Simulation summary

Crystal & System & Theory & Remark & Result \\
\hline
glassy Ta₂O₅ & reaction Ta-O + NH3 → Ta-NH2 + H-O of one molecule with one Ta-O bond, at one 1.92 Å bond picked for a low product, with the attacked Ta bonded to 5 O, and the leaving O to 2 Ta at an angle of 153° to the bond, in the product & r2SCAN+rVV10 & a learned potential made the glass; other bonds change too; the attacked bond doesn't fully break & Bader charge on Ta at the site of attack 2.97 e; net atomic charge of the leaving O from Bader analysis -1.29 e; Bader charge of the molecule-derived N -1.40 e; QTAIM charge of the transferred H atom 0.65 e \\
glassy Ta₃N₅ & reaction Ta-N + HF → Ta-F + H-N of one molecule with one Ta-N bond, at one 1.91 Å bond picked as typical, with the attacked Ta bonded to 5 N, and the leaving N to 3 Ta at angles of 118° and 127° to the bond, in the product & r2SCAN+rVV10 & a learned potential made the glass; other bonds change too; the molecule splits at another bond first; the attacked bond doesn't fully break & Bader charge on Ta at the site of attack 2.60 e; net atomic charge of the leaving N from Bader analysis -1.55 e; Bader charge of the molecule-derived F -0.75 e; QTAIM charge of the transferred H atom 0.46 e \\